* tetragonal Au4Cu2Y (I4/mmm, no. 139): DFT (r2SCAN) V_zz at the Au nucleus 16.7 ×10²¹ V/m², EFG asymmetry (Au) 0.17, magnitude of e²qQ/h at the Au site 221 MHz, max. NQR freq. (Au) 111 MHz
* Y2PtGa (P21/m): DFT (r2SCAN) V_zz at the Pt nucleus 30.4 ×10²¹ V/m², EFG asymmetry (Pt) 0.11
* tetragonal GeHg2Po4 (I-4, no. 82): r2SCAN+rVV10 V_zz at the Ge nucleus -0.26 ×10²¹ V/m², magnitude of e²qQ/h at the Ge site 1.25 MHz, max. NQR freq. (Ge) 0.209 MHz
* monoclinic MnNi2PdPt (P21/m, no. 11): DFT (r2SCAN) V_zz at the Pt nucleus -2.85 ×10²¹ V/m², EFG asymmetry (Pt) 0.63
* monoclinic Al5AuTi6 (P2/m, no. 10): DFT (r2SCAN) V_zz at the Au nucleus -27.8 ×10²¹ V/m², EFG asymmetry (Au) 0.02, magnitude of e²qQ/h at the Au site 368 MHz, max. NQR freq. (Au) 184 MHz
* tetragonal IrLaPdSn2 (P4/nmm, no. 129): DFT (r2SCAN) V_zz at the Ir nucleus -5.18 ×10²¹ V/m², EFG asymmetry (Ir) 0.00
* tetragonal Ge2IrMn2RhTi2 (P-4m2, no. 115): DFT (r2SCAN) V_zz at the Ir nucleus -0.47 ×10²¹ V/m², EFG asymmetry (Ir) 0.00, magnitude of e²qQ/h at the Ir site 9.29 MHz, max. NQR freq. (Ir) 4.64 MHz
* BaMgPt (Pnma): DFT (r2SCAN) V_zz at the Pt nucleus 14.0 ×10²¹ V/m², EFG asymmetry (Pt) 0.98
* tetragonal Ir2PtRh (P4mm, no. 99): DFT (r2SCAN) V_zz at the Rh nucleus -0.09 ×10²¹ V/m², V_zz at the Pt nucleus 1.27 ×10²¹ V/m², EFG asymmetry (Pt) 0.00
* orthorhombic HgC4N2H4Cl2 (Imma, no. 74): r2SCAN+rVV10 V_zz at the Hg nucleus -9.76 ×10²¹ V/m², EFG asymmetry (Hg) 0.83, magnitude of e²qQ/h at the Hg site 91.3 MHz, max. NQR freq. (Hg) 50.6 MHz
* type-I clathrate Au3Ba4Ge20: DFT (r2SCAN) V_zz at the Au nucleus -3.83 ×10²¹ V/m², EFG asymmetry (Au) 0.00, magnitude of e²qQ/h at the Au site 50.6 MHz, max. NQR freq. (Au) 25.3 MHz
* monoclinic Co2IrNi6 (C2/m, no. 12): DFT (r2SCAN) V_zz at the Ir nucleus 4.31 ×10²¹ V/m², EFG asymmetry (Ir) 0.69